Computed values

Crystal  Space group  System  Method  Result
cubic Fe-Pt compound Fe7Pt(110) slab  Im-3m  outermost layer 4 Fe, subsurface Fe3Pt  r2SCAN meta-GGA  work function Φ 4.77 eV
trigonal calcium bismuth oxide (CaBi2O6)  P-31m  (0001) surface, outermost layer a half layer of Ca, subsurface 3 O, from the bulk band edges  r2SCAN meta-GGA  IP 6.39 eV
monoclinic Fe2Cl3F  C2/m  -  r2SCAN+U+rVV10  exfoliation energy 9.2 meV/Å^2; exfoliation energy per atom 31 meV per atom; exfoliation energy E_exf referenced to a more stable stacking sequence 11.3 meV/Å^2; ionisation energy I of the free-standing layer 6.95 eV
tetragonal BaCuSF  P4/nmm  antisite Ba on the Cu sublattice  r2SCAN with HSE06 band edges  unpaired-electron count n_unp at a net charge of +1 0.00; unpaired-electron count n_unp at a net charge of 0 1; unpaired-electron count n_unp at a net charge of -1 0.00
tetragonal Y-Nb-Al compound YNb2Al4(100) slab  I4/mmm  outermost layer 2 Al, subsurface YNb2  r2SCAN meta-GGA  mean in-plane tensile surface stress 2.9 N/m
orthorhombic cadmium thallium antimonide (CdTlSb)  Pnma  (100) surface, outermost layer Tl, subsurface Cd  r2SCAN+rVV10  mean in-plane tensile surface stress 0.8 N/m
Gd2SiO5  P21/c  (10-1) surface, ending in O over 2 O  r2SCAN meta-GGA  position of filled surface states above the valence band edge 0.36 eV; energy separation of unfilled surface states below the conduction-band bottom 0.27 eV; mean in-plane tensile surface stress 1.8 N/m
monoclinic ordered CaAuIn0.5Al1.5(001) slab  Cm  outermost layer a half layer of Al, subsurface In  r2SCAN meta-GGA  work function Φ 4.21 eV
Hg2BeTe3  Cmc21  Hg vacancy, in the growth that favours it most  r2SCAN+rVV10 with HSE06 band edges  formation energy at the VBM for charge state 0 1.50 eV; formation energy at the VBM for charge state -1 1.52 eV; formation energy at the VBM for charge state -2 1.60 eV
NaMoSbO5  P21/c  (110) surface, ending in Na over O, from the bulk band edges  HSE06 hybrid DFT  electron affinity 2.36 eV
cubic calcium ruthenium oxide (Ca2Ru2O7)  Fd-3m  -  r2SCAN meta-GGA  formation enthalpy -1.97 eV per atom
monoclinic lanthanum magnesium titanium oxide (La2MgTiO6)  P21/c  (010) surface, outermost layer 2 O, subsurface La, from the bulk band edges  HSE06 hybrid DFT  IP 7.18 eV
CaTiTeO6  P312  F on O's site, in the growth that favours it most  r2SCAN with HSE06 band edges  formation energy at the VBM for charge state +1 -1.82 eV; formation energy at the VBM for charge state -1 4.95 eV
monoclinic BaYCoMnO5  Pm  -  r2SCAN meta-GGA  cell volume per atom 12.6 Å³ per atom
Heusler ScPd2Ga(100) slab  -  outermost layer 2 Pd, subsurface ScGa and, on the other side, outermost layer ScGa, subsurface 2 Pd  r2SCAN meta-GGA  averaged surface energy E_surf 1.61 J/m2; average tensile surface stress (τ11 + τ22)/2 2.7 N/m
Mg2SiSe4  Pnma  Co on Mg's site, site 4a at 0 0 0  r2SCAN with HSE06 band edges  trap level Et − Ev (0/+) 0.68 eV; trap depth Ec − Et (0/+) 2.39 eV; trap level Et − Ev (-/0) 2.13 eV; trap depth Ec − Et (-/0) 0.94 eV